DFT results

According to transition-state theory with Eckart tunneling on r2SCAN-D4//ωB97X-D3(BJ), TaBr5 + H2O2 → Ta(OOH)Br4 + HBr (gas-phase protonolysis) (remark: the same calculation in ωB97M-V missed its lab check on rates) has a log10 of the high-pressure-limit rate constant (cm³ molecule⁻¹ s⁻¹) at 100 °C of -14.4, a log10 of the high-pressure-limit rate constant (cm³ molecule⁻¹ s⁻¹) at 200 °C of -14.3, a log10 of the high-pressure-limit rate constant (cm³ molecule⁻¹ s⁻¹) at 300 °C of -14.2 and a log10 of the high-pressure-limit rate constant (cm³ molecule⁻¹ s⁻¹) at 400 °C of -14.1. According to transition-state theory with Eckart tunneling on PBE0-D3(BJ)//ωB97X-D3(BJ), the gas-phase protolysis NbF5 + HBr → NbBrF4 + HF (remark: the same calculation in ωB97M-V missed its lab check on rates) has a log10 of the high-pressure-limit rate constant (cm³ molecule⁻¹ s⁻¹) at 100 °C of -16.9, a log10 of the high-pressure-limit rate constant (cm³ molecule⁻¹ s⁻¹) at 200 °C of -16.1, a log10 of the high-pressure-limit rate constant (cm³ molecule⁻¹ s⁻¹) at 300 °C of -15.5 and a log10 of the high-pressure-limit rate constant (cm³ molecule⁻¹ s⁻¹) at 400 °C of -15.1.